Computed values

Within PET-MAD-S 1.6 (machine-learned potential), Ga6PSb5 in P3m1 is found to have an E_f of -0.23 eV per atom.
Within WC, In4SiGeS2Te4 in Amm2 (remark: doubtful: it includes the strain energy of another functional's geometry) is found to have an E_f of -0.23 eV per atom.